Calculated properties

Compound & System & Functional & Remark & Result \\
\hline
bare W(110) & reaction [C2H3O2]* + MoCl5 → Cl* + [C2H3O2]MoCl4* at a full inhibitor layer of acetic acid (bound by AcOH → C2H3O2* + ½ H2; 7.4 per nm²), 1.48 nm² cell, gas at 10 Pa & transition-state theory on r2SCAN+rVV10 & not checked against measurements; each molecule is taken to wait as the bound ion; with estimated vibrations & log10(k_−1/s⁻¹) for the reverse step at 400 °C -1.4 \\
bare TiN(100) & reaction Ru(EtCp)2 → C14H17Ru* + H* (by C-H scission, on the surface's metal atoms; Ru(EtCp)2 = bis(ethylcyclopentadienyl)ruthenium) at a full inhibitor layer of butylamine (bound by BuNH2 → C4H10N* + ½ H2; 5.6 per nm²), 1.78 nm² cell, gas at 10 Pa & transition-state theory on rev-vdW-DF2//r2SCAN+rVV10 & not checked against measurements; a higher saddle may lie on the way; from a constrained structure, not a true saddle; other bonds change too; with estimated vibrations & log10(k_−1/s⁻¹) for the reverse step at 250 °C 9.6; lg of the reactive collision probability at the surface at 250 °C -28.5 \\
amorphous SiO$_{2}$ with 4.1 OH/nm² & reaction O-H* + MoOCl4 → O-MoOCl3* + HCl at a full inhibitor layer of bis(dimethylamino)dimethylsilane (bound by SiMe2(NMe2)2 + H* → SiC4H12N* + C2H7N; 2.1 per nm²), less one molecule per cell,, supercell area 1.45 nm², p$_{gas}$ = 10 Pa & transition-state theory on r2SCAN+rVV10 & not checked against measurements; one patch of a glass that a learned potential made; the reference layer relaxed to a lower form; the slab has a lower form; with estimated vibrations & log10(k_−1/s⁻¹) for the reverse step at 400 °C 9.1; Arrhenius activation energy for product desorption into the gas phase at 400 °C 0.34 eV; log10 of the product desorption prefactor in s⁻¹ (400 °C) 15.7; 400 °C desorption rate constant of the gaseous product, as log10(k/s⁻¹) 13.1; lg of the reactive collision probability at the surface at 400 °C -4.9 \\
clean Mo(110) & reaction Ru(dmpd)2 → C14H21Ru* + H* (by C-H scission; Ru(dmpd)2 = bis(2,4-dimethylpentadienyl)ruthenium), supercell area 1.12 nm², p$_{gas}$ = 10 Pa & transition-state theory on rev-vdW-DF2//r2SCAN+rVV10 & this method missed its lab check on sticking probabilities & log10(k_−1/s⁻¹) for the reverse step at 250 °C -2.4; lg of the reactive collision probability at the surface at 250 °C 0.0 \\
amorphous Al2O3 with 7.2 OH per nm² & reaction O-H* + MoCl5 → O-MoCl4* + HCl at a full inhibitor layer of acetic acid (bound by AcOH + OH* → C2H3O2* + H2O; 5.4 per nm²), 1.11 nm² cell, gas at 10 Pa & transition-state theory on optB88-vdW//r2SCAN+rVV10 & not checked against measurements; a higher saddle may lie on the way; a product has no bond to the surface, and might desorb; a surface atom is drawn up, over an unknown barrier; an unconfirmed saddle; one patch of a glass that a learned potential made; other bonds change too; the reference layer relaxed to a lower form; the slab has a lower form; with estimated vibrations & log10(k_−1/s⁻¹) for the reverse step at 400 °C 6.0 \\
amorphous HfO$_{2}$ with 6.7 OH/nm² & reaction O-H* + Hf(NMe2)4 → O-Hf(NMe2)3* + HNMe2 (Hf(NMe2)4 = tetrakis(dimethylamido)hafnium) at a full inhibitor layer of hexamethyldisilazane (bound by SiMe3(NHSiMe3) + H* → SiC3H9* + SiC3H11N; 2.5 per nm²), supercell area 1.19 nm², p$_{gas}$ = 10 Pa & transition-state theory on ωB97M-V//r2SCAN+rVV10 & not checked against measurements; a surface atom is drawn up, over an unknown barrier; one patch of a glass that a learned potential made; the top may be a constrained point on the way into the layer; with estimated vibrations & log10(k_−1/s⁻¹) for the reverse step at 250 °C 3.4 \\
amorphous Si$_{2}$N$_{2}$O slab bearing NH$_{2}$ (1.7 nm⁻²), OH (3.4 nm⁻²) and NH (3.4 nm⁻²) & reaction O-H* + Hf(NMe2)4 → O-Hf(NMe2)3* + HNMe2 (with further changes of bonds; Hf(NMe2)4 = tetrakis(dimethylamido)hafnium), supercell area 1.18 nm², p$_{gas}$ = 10 Pa & transition-state theory on ωB97M-V//r2SCAN+rVV10 & r2SCAN+rVV10 missed its lab check on sticking probabilities; its edge-sharing tetrahedra may be unusually reactive; one patch of a glass that a learned potential made; other bonds change too; the slab has a lower form; with estimated vibrations & log10(k_−1/s⁻¹) for the reverse step at 250 °C 4.9 \\
clean Ru(0001) & reaction [C4H7O]* + MoCl5 → Cl* + [C4H7O]MoCl4* at a full inhibitor layer of butanal (bound by butanal → C4H7O* + ½ H2; 3.8 per nm²), supercell area 1.57 nm², p$_{gas}$ = 10 Pa & transition-state theory on rev-vdW-DF2//r2SCAN+rVV10 & not checked against measurements; from a constrained structure, not a true saddle; the rate leaves out the wait in a deeper state, so may be far too fast; the top may be a constrained point on the way into the layer; with estimated vibrations & log10(k_−1/s⁻¹) for the reverse step at 400 °C -0.6; lg of the reactive collision probability at the surface at 400 °C -0.1 \\
hydroxylated monoclinic ZrO2(-111), with 4.5 bridging OH per nm² & reaction O-H* + HfCp2Cl2 → O-Hf(C5H5)Cl2* + CpH (HfCp2Cl2 = dichlorobis(cyclopentadienyl)hafnium), 1.33 nm² cell, gas at 10 Pa & transition-state theory on r2SCAN+rVV10 & this method missed its lab check on sticking probabilities; a higher saddle may lie on the way; a lower path may exist; other bonds change too; with estimated vibrations & log10(k_−1/s⁻¹) for the reverse step at 250 °C 9.0; lg of the reactive collision probability at the surface at 250 °C -2.0 \\
clean Cu(111) & reaction C4H10O3P* → C4H10O2P* + O* at a full inhibitor layer of butylphosphonic acid (bound by BuPO3H2 → PC4H10O3* + ½ H2; 5.4 per nm²), 1.48 nm² supercell & transition-state theory on rev-vdW-DF2//r2SCAN+rVV10 & r2SCAN+rVV10 missed its lab check on layers' densities and losses; other bonds change too; the products may lie far above their lowest places & log10(k_−1/s⁻¹) for the reverse step at 250 °C 11.4 \\
H-passivated Si(100)-2×1 with each dimer atom bonded to one H & reaction Si-H* + Hf(MeCp)2Me2 → Si-Hf(MeCp)2Me* + CH4 (Hf(MeCp)2Me2 = dimethylbis(methylcyclopentadienyl)hafnium), supercell area 1.18 nm², p$_{gas}$ = 10 Pa & transition-state theory on HSE06-D3(BJ)//r2SCAN+rVV10 & r2SCAN+rVV10 missed its lab check on sticking probabilities & log10(k_−1/s⁻¹) for the reverse step at 250 °C -7.5; lg of the reactive collision probability at the surface at 250 °C -8.9 \\
amorphous Ta$_{2}$O$_{5}$ with 4.7 OH/nm² & reaction [C6H6N]* + MoCl5 → Cl* + [C6H6N]MoCl4 at a full inhibitor layer of aniline (bound by aniline + OH* → C6H6N* + H2O; 3.9 per nm²), less one molecule per cell,, supercell area 1.27 nm², p$_{gas}$ = 10 Pa & transition-state theory on r2SCAN+rVV10 & not checked against measurements; an unconfirmed saddle; in the adsorbed product the ligand only bridges to the surface; one patch of a glass that a learned potential made; the slab has a lower form; with estimated vibrations & log10(k_−1/s⁻¹) for the reverse step at 400 °C 12.3 \\